Formula  Space group  Theory  Heat of formation [eV atom⁻¹]
BaLaNS  Pca21  HSE06  -1.8